## Mg2LiNi [P4/mmm]
GGA-PBEsol results
cell volume per atom: 16 Å³ per atom